| crystal | space group | functional | result | measured |
|---|---|---|---|---|
| monoclinic Ba2Ti6O13 | No. 12 | r²SCAN+U shifted to the HSE06 gap | refractive index n at 31° from [100] (λ = 589 nm) 1.32; principal refractive index at 589 nm (axis inclined 23° to c) 2.26; refractive index at 589 nm for light polarized at 3° to b 2.50 | - |
| CuGeSbO5 | C2/c | r²SCAN shifted to the HSE06 gap | refractive index at 589 nm for light polarized along b 1.48; principal refractive index at 589 nm (axis inclined 4° to c) 1.69; 589 nm index of refraction with vibration direction approximately normal to (100) 2.00 | - |
| triclinic Ca2MgMn2O8·2H2O | No. 2 | r²SCAN+U shifted to the HSE06 gap | refractive index n at 40° from [100] (λ = 589 nm) 1.93; refractive index n at 50° from [100] (λ = 589 nm) 1.96; refractive index at 589 nm for light polarized at 35° to b 2.07 | - |
| monoclinic SrLaMgRuO6 | No. 7 | r²SCAN shifted to the HSE06 gap | principal refractive index at 589 nm (axis inclined 54° to c) 2.40; refractive index n at 19° from [100] (λ = 589 nm) 2.42; refractive index at 589 nm for light polarized along b 2.43 | - |
| monoclinic Er4OsBr4 | No. 15 | r²SCAN+rVV10 shifted to the HSE06 gap | refractive index at 589 nm for light polarized along b 3.13; refractive index n at 22° from [100] (λ = 589 nm) 3.37; principal refractive index at 589 nm (axis inclined 21° to c) 3.56 | - |
| monoclinic NaScW2O8 | No. 13 | r²SCAN shifted to the HSE06 gap | refractive index at 589 nm for light polarized along b 2.09; principal refractive index at 589 nm (axis inclined 10° to c) 2.16; refractive index n at 11° from [100] (λ = 589 nm) 2.17 | - |
| monoclinic RbCaPO4 | No. 11 | r²SCAN shifted to the HSE06 gap | refractive index at 589 nm for light polarized along b 1.59; principal refractive index at 589 nm (axis inclined 28° to c) 1.59; refractive index n at 11° from [100] (λ = 589 nm) 1.61 | - |
| orthorhombic ordered TiI2.5Br0.5 | No. 38 | r²SCAN+U+rVV10 shifted to the HSE06 gap | refractive index for 589 nm light polarised parallel to the a-axis 2.71; refractive index at 589 nm for light polarized along b 2.47; index of refraction for c-polarized light (589 nm) 2.42 | - |
| orthorhombic Ag2HgSI2 | No. 36 | r²SCAN+rVV10 shifted to the HSE06 gap | refractive index for 589 nm light polarised parallel to the a-axis 2.39; refractive index at 589 nm for light polarized along b 2.51; index of refraction for c-polarized light (589 nm) 2.55 | - |
| trigonal NaBiMgCl6 | No. 163 | r²SCAN shifted to the HSE06 gap+SOC | ordinary-ray index of refraction at a wavelength of 589 nm 2.01; index of refraction for c-polarized light (589 nm) 1.94 | - |
| monoclinic Hg2VF8 | No. 12 | r²SCAN+U shifted to the HSE06 gap | refractive index at 589 nm for light polarized along b 1.68; refractive index n at 51° from [100] (λ = 589 nm) 1.76; principal refractive index at 589 nm (axis inclined 31° to c) 1.81 | - |
| hexagonal NaBa4Ge3S10Cl | No. 173 | r²SCAN+rVV10 shifted to the HSE06 gap | ordinary-ray index of refraction at a wavelength of 589 nm 2.24; index of refraction for c-polarized light (589 nm) 2.27 | - |
| triclinic C20H18O2 | No. 2 | r²SCAN+rVV10 shifted to the HSE06 gap | principal refractive index at 589 nm (axis inclined 20° to c) 1.66; refractive index n at 41° from [100] (λ = 589 nm) 1.86; refractive index at 589 nm for light polarized at 52° to b 1.90 | - |
| TlSO2Cl | P21 | r²SCAN+rVV10 shifted to the HSE06 gap | refractive index n at 37° from [100] (λ = 589 nm) 1.87; principal refractive index at 589 nm (axis inclined 11° to c) 2.04; refractive index at 589 nm for light polarized along b 2.06 | - |
| monoclinic La4N2Te2Se | No. 12 | r²SCAN+rVV10 shifted to the HSE06 gap | refractive index at 589 nm for light polarized along b 2.54; principal refractive index at 589 nm (axis inclined 4° to c) 2.98; 589 nm index of refraction with vibration direction approximately normal to (100) 3.11 | - |
| trigonal K3SrMg2Cl9 | No. 164 | r²SCAN+rVV10 shifted to the HSE06 gap | ordinary-ray index of refraction at a wavelength of 589 nm 1.64; index of refraction for c-polarized light (589 nm) 1.65 | - |
| rhombohedral Li3CaCrN3 | No. 148 | r²SCAN shifted to the HSE06 gap | ordinary-ray index of refraction at a wavelength of 589 nm 2.69; index of refraction for c-polarized light (589 nm) 4.51 | - |
| triclinic Ba2Cu(AsO4)2 | No. 2 | r²SCAN shifted to the HSE06 gap | principal refractive index at 589 nm (axis inclined 45° to c) 1.72; refractive index n at 21° from [100] (λ = 589 nm) 1.79; refractive index at 589 nm for light polarized at 31° to b 1.80 | - |
| monoclinic AgNbCl6 | No. 12 | r²SCAN+rVV10 shifted to the HSE06 gap | refractive index at 589 nm for light polarized along b 2.25; refractive index n at 26° from [100] (λ = 589 nm) 2.43; principal refractive index at 589 nm (axis inclined 41° to c) 2.46 | - |
| trigonal BaHf(AsO4)2 | No. 147 | r²SCAN shifted to the HSE06 gap | ordinary-ray index of refraction at a wavelength of 589 nm 1.76; index of refraction for c-polarized light (589 nm) 1.78 | - |
| orthorhombic BaSr2WN4 | No. 31 | r²SCAN shifted to the HSE06 gap | refractive index for 589 nm light polarised parallel to the a-axis 2.35; refractive index at 589 nm for light polarized along b 2.35; index of refraction for c-polarized light (589 nm) 2.31 | - |
| Sn2SiS4 | Cm | r²SCAN+rVV10 shifted to the HSE06 gap | RI (λ = 589 nm, ⊥ ab plane) 3.09; refractive index for 589 nm light polarised parallel to the a-axis 3.32; refractive index at 589 nm for light polarized along b 3.51 | - |
| rhombohedral Na4CoIr3S8 | No. 166 | r²SCAN shifted to the HSE06 gap | ordinary-ray index of refraction at a wavelength of 589 nm 3.52; index of refraction for c-polarized light (589 nm) 2.63 | - |
| orthorhombic lithium superoxide (LiO2) | No. 61 | r²SCAN shifted to the HSE06 gap | refractive index for 589 nm light polarised parallel to the a-axis 2.00; refractive index at 589 nm for light polarized along b 1.95; index of refraction for c-polarized light (589 nm) 1.69 | - |
| trigonal ordered Cs1.5Rb0.5MnBr4 | No. 164 | r²SCAN+U+rVV10 shifted to the HSE06 gap | ordinary-ray index of refraction at a wavelength of 589 nm 1.69; index of refraction for c-polarized light (589 nm) 1.73 | - |
| monoclinic ordered Cs0.5Na0.5ClO3 | No. 15 | r²SCAN shifted to the HSE06 gap | principal refractive index at 589 nm (axis inclined 33° to c) 1.46; refractive index n at 53° from [100] (λ = 589 nm) 1.62; refractive index at 589 nm for light polarized along b 1.62 | - |
| rhombohedral Na3Ag3MnCl8 | No. 166 | r²SCAN+U shifted to the HSE06 gap | ordinary-ray index of refraction at a wavelength of 589 nm 1.80; index of refraction for c-polarized light (589 nm) 1.78 | - |
| SrTe | P63/mmc | r²SCAN shifted to the HSE06 gap+SOC | ordinary-ray index of refraction at a wavelength of 589 nm 2.47; index of refraction for c-polarized light (589 nm) 2.50 | SrTe (Fm-3m): refractive index 2.408 (at 589 nm) |
| monoclinic Na2InCrSe4 | No. 10 | r²SCAN shifted to the HSE06 gap | index of refraction at 589 nm almost perpendicular to the ab-plane 2.92; refractive index n at 3° from [100] (λ = 589 nm) 3.31; refractive index at 589 nm for light polarized along b 3.39 | - |
| monoclinic Rb2KUTe4 | No. 10 | r²SCAN+rVV10 shifted to the HSE06 gap | refractive index n at 51° from [100] (λ = 589 nm) 2.28; refractive index at 589 nm for light polarized along b 2.41; principal refractive index at 589 nm (axis inclined 34° to c) 3.14 | - |
| orthorhombic RbNa2B6O10Br | No. 62 | r²SCAN shifted to the HSE06 gap | refractive index for 589 nm light polarised parallel to the a-axis 1.58; refractive index at 589 nm for light polarized along b 1.59; index of refraction for c-polarized light (589 nm) 1.59 | - |
| monoclinic Cs2Li2PaS4 | No. 12 | r²SCAN+rVV10 shifted to the HSE06 gap | principal refractive index at 589 nm (axis inclined 4° to c) 2.08; refractive index at 589 nm for light polarized along b 2.16; 589 nm index of refraction with vibration direction approximately normal to (100) 2.19 | - |